Relaxed structures from a DFT study of interstitial B at the C core of the Lomer edge dislocation in SiC (F-43m)

They can include metastable forms and reference structures, such as a clean host or a free molecule. Learned potentials proposed many of the starting structures, and made any amorphous part.

The defect in the dipole's cell (BC280Si280, charge +1), relaxed in r2SCAN:
561
Lattice="15.3561 -15.482 -1.5404 15.3562 15.482 1.5401 0 0 12.3218" pbc="T T T"
Si 15.316 -13.821 0
C 13.918 -12.654 0
C 16.97 -12.726 0
Si 15.749 -9.397 0
Si 18.828 -9.444 0
Si 12.74 -9.319 0.001
Si 9.728 -9.212 -0.001
C 20.433 -8.354 0
C 14.279 -8.263 0
C 17.316 -8.303 0
C 8.189 -8.198 0
C 11.27 -8.212 -0.001
Si 6.651 -5.162 0
Si 9.727 -5.163 0
Si 12.734 -5.073 0
Si 15.733 -4.987 -0.001
Si 18.825 -4.95 0
Si 21.984 -4.896 0.005
Si 25.148 -4.909 0.013
C 8.189 -4.178 0
C 5.181 -4.06 0
C 11.198 -4.06 0
C 14.165 -3.905 0
C 17.221 -3.853 -0.001
C 20.348 -3.793 0.002
C 26.76 -3.798 0.002
C 23.586 -3.742 0.025
Si 7.037 -1.041 0
Si 9.335 -1.042 0
Si 4.178 -0.678 0
Si 12.189 -0.676 0.001
Si 1.129 -0.584 0
Si 15.236 -0.576 0.001
Si 18.338 -0.499 0.002
Si 28.741 -0.517 0
Si 21.607 -0.398 0
Si 25.552 -0.371 0.001
C 15.068 -14.907 1.54
Si 14.076 -11.565 1.54
Si 17.124 -11.633 1.54
C 18.76 -10.561 1.54
C 15.666 -10.489 1.54
C 12.679 -10.375 1.54
Si 8.19 -7.184 1.54
Si 11.272 -7.19 1.54
Si 14.289 -7.195 1.54
Si 17.326 -7.192 1.54
Si 20.436 -7.208 1.541
Si 23.549 -7.217 1.542
C 6.644 -6.177 1.541
C 9.736 -6.178 1.541
C 12.778 -6.12 1.541
C 15.791 -6.078 1.54
C 18.87 -6.073 1.54
C 21.992 -6.043 1.543
Si 8.188 -3.176 1.541
Si 5.252 -3.017 1.541
Si 11.123 -3.018 1.541
Si 14.038 -2.82 1.541
Si 17.094 -2.753 1.54
Si 20.256 -2.668 1.541
Si 26.842 -2.672 1.54
Si 23.57 -2.557 1.544
C 6.772 -2.05 1.541
C 9.604 -2.05 1.54
C 3.931 -1.759 1.54
C 12.444 -1.757 1.54
C 15.462 -1.665 1.539
C 18.558 -1.603 1.536
C 28.533 -1.613 1.54
C 21.774 -1.49 1.545
C 25.323 -1.487 1.541
Si 6.233 1.433 1.54
Si 10.134 1.435 1.541
Si 3.048 1.596 1.541
Si 13.318 1.601 1.541
Si 16.405 1.673 1.544
Si 19.43 1.769 1.547
Si 27.653 1.756 1.541
Si 22.253 2.08 1.544
Si 24.836 2.081 1.541
C 8.186 2.407 1.541
C 4.779 2.654 1.54
C 11.59 2.655 1.54
C 14.754 2.763 1.54
C 17.803 2.842 1.543
C 20.7 3.048 1.54
C 26.388 3.045 1.54
C 23.542 3.314 1.539
Si 6.622 5.941 1.541
Si 9.753 5.942 1.542
Si 12.899 6.042 1.543
Si 15.97 6.104 1.549
Si 18.994 6.171 1.544
Si 22.004 6.275 1.541
C 8.189 7.106 1.542
C 11.3 7.125 1.543
C 14.41 7.187 1.545
C 17.453 7.221 1.542
C 20.463 7.275 1.541
Si 18.999 10.411 1.54
Si 12.92 10.531 1.542
Si 16.004 10.494 1.541
C 14.522 11.621 1.541
C 17.571 11.575 1.54
Si 15.316 -13.821 3.08
C 13.918 -12.654 3.081
C 16.969 -12.726 3.081
Si 15.749 -9.397 3.08
Si 18.828 -9.444 3.08
Si 12.74 -9.319 3.08
Si 9.728 -9.212 3.082
C 20.432 -8.355 3.08
C 14.279 -8.263 3.08
C 17.315 -8.303 3.08
C 8.189 -8.198 3.081
C 11.27 -8.212 3.081
Si 6.651 -5.162 3.081
Si 9.727 -5.163 3.081
Si 12.734 -5.073 3.081
Si 15.732 -4.986 3.081
Si 18.82 -4.948 3.081
Si 21.97 -4.886 3.08
Si 25.134 -4.893 3.08
C 8.189 -4.178 3.081
C 5.18 -4.06 3.081
C 11.197 -4.06 3.081
C 14.164 -3.904 3.081
C 17.216 -3.854 3.081
C 20.34 -3.79 3.081
C 26.752 -3.795 3.081
C 23.553 -3.705 3.08
Si 7.037 -1.04 3.081
Si 9.336 -1.041 3.08
Si 4.178 -0.678 3.081
Si 12.193 -0.676 3.08
Si 1.128 -0.584 3.081
Si 15.243 -0.578 3.081
Si 18.348 -0.51 3.081
Si 28.737 -0.517 3.08
Si 21.552 -0.368 3.081
Si 25.544 -0.369 3.081
C 5.897 0.376 3.081
C 10.475 0.377 3.08
C 2.799 0.514 3.081
C 13.572 0.518 3.08
C 16.659 0.582 3.081
C 19.757 0.676 3.081
C 27.328 0.67 3.08
C 22.726 1.062 3.081
C 24.363 1.062 3.081
Si 8.185 3.574 3.081
Si 4.907 3.759 3.081
Si 11.463 3.761 3.08
Si 14.601 3.857 3.081
Si 17.649 3.931 3.081
Si 20.608 4.104 3.081
Si 26.481 4.098 3.08
Si 23.544 4.283 3.08
C 6.596 4.78 3.081
C 9.777 4.78 3.08
C 12.968 4.921 3.08
C 16.059 5.001 3.081
C 19.053 5.111 3.081
C 22.015 5.267 3.081
C 25.074 5.264 3.08
Si 11.303 8.269 3.084
Si 14.403 8.298 3.081
Si 17.445 8.292 3.081
Si 20.462 8.298 3.081
C 9.755 9.428 3.087
C 12.865 9.408 3.082
C 15.944 9.402 3.081
C 18.956 9.364 3.081
Si 14.641 12.723 3.081
Si 17.693 12.66 3.081
C 16.27 13.811 3.081
C 15.07 -14.907 4.621
Si 14.077 -11.564 4.62
Si 17.124 -11.633 4.621
C 18.76 -10.561 4.621
C 15.666 -10.489 4.621
C 12.68 -10.374 4.62
Si 8.189 -7.184 4.621
Si 11.273 -7.189 4.621
Si 14.289 -7.195 4.621
Si 17.326 -7.192 4.621
Si 20.436 -7.208 4.62
Si 23.549 -7.217 4.618
C 6.642 -6.178 4.621
C 9.735 -6.178 4.621
C 12.778 -6.119 4.621
C 15.79 -6.078 4.621
C 18.869 -6.073 4.621
C 21.992 -6.043 4.618
Si 8.188 -3.175 4.621
Si 5.252 -3.017 4.621
Si 11.123 -3.017 4.62
Si 14.038 -2.82 4.621
Si 17.094 -2.753 4.621
Si 20.256 -2.668 4.62
Si 26.842 -2.672 4.621
Si 23.57 -2.558 4.617
C 6.772 -2.05 4.621
C 9.604 -2.05 4.621
C 3.931 -1.759 4.621
C 12.444 -1.757 4.621
C 15.462 -1.665 4.622
C 18.558 -1.603 4.625
C 28.533 -1.613 4.621
C 21.774 -1.49 4.616
C 25.323 -1.487 4.62
Si 6.233 1.433 4.621
Si 10.134 1.435 4.62
Si 3.048 1.596 4.621
Si 13.318 1.601 4.62
Si 16.405 1.673 4.617
Si 19.43 1.769 4.614
Si 27.653 1.756 4.62
Si 22.253 2.08 4.618
Si 24.836 2.081 4.62
C 8.186 2.407 4.621
C 4.779 2.654 4.621
C 11.59 2.655 4.62
C 14.754 2.763 4.62
C 17.803 2.842 4.618
C 20.7 3.048 4.621
C 26.388 3.045 4.62
C 23.542 3.314 4.622
Si 6.621 5.941 4.621
Si 9.753 5.94 4.62
Si 12.9 6.041 4.618
Si 15.97 6.104 4.612
Si 18.994 6.171 4.618
Si 22.004 6.275 4.62
C 8.188 7.104 4.62
C 11.302 7.121 4.62
C 14.41 7.186 4.617
C 17.453 7.221 4.619
C 20.463 7.275 4.62
Si 18.999 10.411 4.621
Si 12.915 10.533 4.621
Si 16.002 10.495 4.621
C 14.519 11.622 4.621
C 17.569 11.576 4.621
Si 25.148 -4.91 6.148
C 23.587 -3.742 6.136
Si 17.613 3.968 6.13
C 16.037 5.02 6.148
Si 15.319 -13.821 6.161
C 13.92 -12.653 6.161
C 16.97 -12.725 6.161
Si 15.749 -9.397 6.161
Si 18.828 -9.444 6.161
Si 12.74 -9.32 6.161
Si 9.728 -9.212 6.162
C 20.433 -8.354 6.161
C 14.279 -8.264 6.161
C 17.316 -8.303 6.161
C 8.187 -8.198 6.162
C 11.269 -8.212 6.162
Si 6.65 -5.162 6.161
Si 9.726 -5.163 6.161
Si 12.735 -5.073 6.161
Si 15.733 -4.987 6.162
Si 18.825 -4.95 6.161
Si 21.984 -4.896 6.156
C 8.189 -4.178 6.161
C 5.18 -4.06 6.161
C 11.198 -4.06 6.161
C 14.165 -3.905 6.161
C 17.221 -3.853 6.163
C 20.348 -3.793 6.159
C 26.761 -3.799 6.159
Si 7.037 -1.041 6.161
Si 9.335 -1.042 6.161
Si 4.178 -0.678 6.161
Si 12.189 -0.676 6.16
Si 1.129 -0.584 6.161
Si 15.236 -0.576 6.16
Si 18.338 -0.499 6.159
Si 28.741 -0.517 6.161
Si 21.607 -0.399 6.161
Si 25.552 -0.371 6.16
C 5.897 0.376 6.161
C 10.471 0.378 6.161
C 2.8 0.514 6.161
C 13.565 0.52 6.162
C 16.646 0.591 6.164
C 19.731 0.698 6.183
C 27.331 0.67 6.161
C 22.736 1.056 6.155
C 24.371 1.062 6.163
Si 8.183 3.575 6.16
Si 4.906 3.759 6.161
Si 11.457 3.763 6.159
Si 14.586 3.865 6.154
Si 20.609 4.108 6.156
Si 26.483 4.101 6.158
Si 23.54 4.278 6.164
C 6.594 4.781 6.161
C 9.774 4.781 6.16
C 12.959 4.925 6.159
C 19.048 5.112 6.158
C 22.014 5.267 6.162
C 25.07 5.26 6.164
Si 11.303 8.269 6.157
Si 14.404 8.294 6.158
Si 17.444 8.29 6.159
Si 20.46 8.297 6.161
C 9.755 9.428 6.154
C 12.866 9.406 6.159
C 15.944 9.4 6.16
C 18.955 9.363 6.161
Si 14.641 12.723 6.161
Si 17.693 12.66 6.161
C 16.269 13.811 6.161
C 21.934 -1.608 7.636
Si 19.299 1.909 7.597
C 15.075 -14.907 7.701
Si 14.076 -11.564 7.701
Si 17.124 -11.633 7.701
C 18.76 -10.561 7.701
C 15.666 -10.489 7.701
C 12.679 -10.374 7.701
Si 8.188 -7.184 7.701
Si 11.273 -7.189 7.701
Si 14.289 -7.196 7.701
Si 17.328 -7.192 7.702
Si 20.44 -7.208 7.701
C 6.642 -6.178 7.701
C 9.735 -6.178 7.701
C 12.779 -6.119 7.701
C 15.791 -6.079 7.702
C 18.873 -6.072 7.702
C 21.998 -6.043 7.7
Si 8.187 -3.176 7.701
Si 5.252 -3.018 7.701
Si 11.122 -3.019 7.701
Si 14.036 -2.823 7.7
Si 17.097 -2.758 7.701
Si 20.304 -2.685 7.702
Si 26.858 -2.677 7.7
Si 23.632 -2.618 7.662
C 6.771 -2.05 7.701
C 9.603 -2.05 7.701
C 3.932 -1.759 7.701
C 12.441 -1.757 7.702
C 15.458 -1.662 7.704
C 18.562 -1.578 7.714
C 28.541 -1.614 7.701
C 25.343 -1.496 7.698
Si 6.233 1.433 7.701
Si 10.122 1.436 7.7
Si 3.049 1.597 7.701
Si 13.294 1.606 7.699
Si 16.354 1.698 7.685
Si 27.657 1.758 7.7
Si 22.249 2.046 7.698
Si 24.846 2.09 7.695
C 8.184 2.407 7.701
C 4.779 2.654 7.701
C 11.578 2.658 7.7
C 14.724 2.775 7.699
C 17.719 2.911 7.664
C 20.69 3.04 7.707
C 26.393 3.051 7.698
C 23.526 3.301 7.707
Si 6.622 5.941 7.701
Si 9.751 5.942 7.7
Si 12.896 6.043 7.699
Si 15.967 6.103 7.696
Si 18.989 6.169 7.699
Si 22.002 6.276 7.702
C 8.188 7.106 7.7
C 11.298 7.125 7.699
C 14.408 7.185 7.699
C 17.45 7.22 7.7
C 20.46 7.273 7.701
Si 18.999 10.41 7.701
Si 12.921 10.53 7.7
Si 16.004 10.493 7.701
C 14.522 11.62 7.701
C 17.57 11.575 7.701
Si 15.319 -13.821 9.242
C 13.92 -12.653 9.242
C 16.97 -12.725 9.242
Si 15.749 -9.397 9.242
Si 18.829 -9.444 9.241
Si 12.74 -9.32 9.242
Si 9.728 -9.212 9.24
C 20.434 -8.354 9.241
C 14.279 -8.264 9.242
C 17.316 -8.303 9.241
C 8.187 -8.198 9.241
C 11.269 -8.212 9.241
Si 6.651 -5.162 9.241
Si 9.727 -5.163 9.241
Si 12.735 -5.073 9.241
Si 15.733 -4.988 9.241
Si 18.828 -4.949 9.241
Si 21.995 -4.897 9.241
Si 25.151 -4.906 9.241
C 8.189 -4.178 9.241
C 5.18 -4.06 9.242
C 11.198 -4.06 9.241
C 14.166 -3.905 9.241
C 17.223 -3.855 9.242
C 20.362 -3.793 9.241
C 26.765 -3.799 9.241
C 23.589 -3.727 9.241
Si 7.034 -1.042 9.242
Si 9.329 -1.043 9.241
Si 4.179 -0.678 9.242
Si 12.169 -0.677 9.242
Si 22.005 -0.663 9.241
Si 1.133 -0.584 9.242
Si 15.177 -0.576 9.242
Si 18.153 -0.515 9.242
Si 28.752 -0.518 9.241
Si 25.585 -0.374 9.241
B 20.321 0.164 9.242
C 5.897 0.376 9.242
C 10.46 0.379 9.241
C 2.802 0.514 9.242
C 13.535 0.525 9.242
C 16.554 0.614 9.242
C 27.346 0.669 9.241
C 19.259 1.028 9.241
C 22.816 1.004 9.242
C 24.436 1.082 9.241
Si 8.182 3.575 9.241
Si 4.906 3.759 9.242
Si 11.453 3.764 9.241
Si 14.579 3.867 9.242
Si 17.611 3.966 9.242
Si 20.599 4.107 9.241
Si 26.482 4.1 9.241
Si 23.536 4.278 9.241
C 6.595 4.781 9.242
C 9.772 4.783 9.241
C 12.955 4.928 9.241
C 16.034 5.017 9.242
C 19.042 5.111 9.241
C 22.008 5.265 9.241
C 25.068 5.259 9.241
Si 8.197 8.264 9.24
Si 11.304 8.27 9.24
Si 14.405 8.293 9.241
Si 17.444 8.289 9.241
Si 20.459 8.296 9.241
C 9.757 9.431 9.238
C 12.868 9.405 9.241
C 15.944 9.4 9.241
C 18.954 9.363 9.241
Si 14.647 12.721 9.241
Si 17.695 12.66 9.241
C 16.273 13.811 9.241
C 15.07 -14.907 10.782
Si 14.077 -11.564 10.782
Si 17.124 -11.633 10.782
C 18.761 -10.561 10.782
C 15.666 -10.489 10.782
C 12.68 -10.374 10.783
Si 8.189 -7.184 10.781
Si 11.273 -7.189 10.781
Si 14.289 -7.196 10.782
Si 17.328 -7.192 10.781
Si 20.44 -7.208 10.782
C 6.643 -6.178 10.782
C 9.736 -6.178 10.781
C 12.779 -6.12 10.782
C 15.791 -6.079 10.781
C 18.873 -6.072 10.781
C 21.998 -6.043 10.783
Si 8.187 -3.176 10.782
Si 5.252 -3.018 10.782
Si 11.122 -3.019 10.782
Si 14.036 -2.823 10.783
Si 17.097 -2.758 10.782
Si 20.304 -2.685 10.781
Si 26.858 -2.677 10.782
Si 23.632 -2.618 10.821
C 6.772 -2.05 10.782
C 9.603 -2.05 10.782
C 3.932 -1.759 10.782
C 12.441 -1.757 10.781
C 15.458 -1.662 10.779
C 18.562 -1.578 10.769
C 21.934 -1.608 10.847
C 28.541 -1.614 10.782
C 25.343 -1.495 10.785
Si 6.233 1.433 10.782
Si 10.122 1.436 10.783
Si 3.049 1.597 10.782
Si 13.294 1.607 10.784
Si 16.354 1.698 10.799
Si 27.657 1.758 10.783
Si 22.249 2.046 10.785
Si 24.846 2.091 10.787
C 8.184 2.407 10.782
C 4.78 2.654 10.782
C 11.577 2.658 10.782
C 14.724 2.775 10.784
C 17.719 2.911 10.819
C 20.69 3.04 10.776
C 26.393 3.051 10.785
C 23.526 3.301 10.776
Si 6.623 5.942 10.782
Si 9.752 5.942 10.782
Si 12.896 6.043 10.783
Si 15.967 6.103 10.787
Si 18.989 6.169 10.784
Si 22.002 6.276 10.781
C 8.189 7.106 10.782
C 11.299 7.126 10.782
C 14.408 7.185 10.783
C 17.45 7.22 10.783
C 20.46 7.273 10.782
Si 18.999 10.41 10.782
Si 12.923 10.529 10.782
Si 16.005 10.493 10.782
C 14.524 11.62 10.782
C 17.571 11.575 10.782
Si 19.299 1.909 10.886
C 5.897 0.376 12.322
C 10.471 0.378 12.321
C 2.8 0.514 12.322
C 13.565 0.52 12.321
C 16.646 0.591 12.319
C 19.731 0.698 12.3
C 27.331 0.67 12.321
C 22.736 1.056 12.328
C 24.371 1.062 12.319
Si 8.184 3.575 12.323
Si 4.907 3.759 12.322
Si 11.457 3.763 12.324
Si 14.586 3.866 12.329
Si 20.609 4.108 12.327
Si 26.483 4.101 12.324
Si 23.54 4.278 12.318
C 6.595 4.781 12.322
C 9.774 4.782 12.323
C 12.959 4.926 12.324
C 16.037 5.021 12.335
C 19.048 5.112 12.325
C 22.014 5.268 12.321
C 25.07 5.261 12.319
Si 8.197 8.264 12.324
Si 11.304 8.27 12.324
Si 14.406 8.294 12.324
Si 17.445 8.29 12.323
Si 20.46 8.297 12.322
C 9.757 9.431 12.326
C 12.868 9.406 12.323
C 15.945 9.4 12.323
C 18.955 9.363 12.322
Si 14.647 12.721 12.322
Si 17.695 12.66 12.322
C 16.273 13.811 12.322
Si 17.613 3.968 12.353
